Calculated properties

B1 aluminum nitride, +1.6% uniaxial strain parallel to [111] by HSE06 => computed VBM–CBM gap 5.84 eV; vs experiment: unstrained AlN (2H, P63mc): band gap = 6.2 eV (direct)